DFT results

Y3ZrO6 (R-3), (11-20) surface by r²SCAN → ionization energy 3.1 eV
SrMo$_5$O$_8$ (011) surface (P2$_1$/c) by r²SCAN → ionization energy 3.3 eV
LaCuO$_3$ (011) surface (Cmme) by r2SCAN+U → ionization energy 5.0 eV
cinnabar-type mercury(II) selenide (10$\bar{1}$0) surface by r2SCAN+rVV10 → ionization energy 5.7 eV; vs expt.: HgSe (F-43m): ionisation energy = 5.8 eV (photoelectric threshold)
SnAs$_2$Te$_4$ (0001) surface (R$\bar{3}$m) by r2SCAN+rVV10 → ionization energy 4.8 eV
Sb$_2$TeSe$_2$ (010) surface (Pnma) by r2SCAN+rVV10 → ionization energy 5.2 eV
ordered ZnTe$_{0.5}$S$_{0.5}$ (102) surface (I$\bar{4}$2d) by r²SCAN → ionization energy 5.8 eV
HgZn2Be7Te10 (C2), (101) surface by r2SCAN+rVV10 → ionization energy 5.4 eV
CsBaSb (Pnma), (100) surface by r²SCAN → ionization energy 2.2 eV
Ac$_2$MgO$_4$ (001) surface (I4/mmm) by r²SCAN → ionization energy 4.3 eV
actinium mononitride (100) surface (Fm$\bar{3}$m) by r²SCAN → ionization energy 2.6 eV
γ-copper monoiodide (100) surface (F$\bar{4}$3m) by r²SCAN → ionization energy 5.2 eV; vs expt.: CuI (F-43m): ionisation energy = 6 eV (photoemission threshold)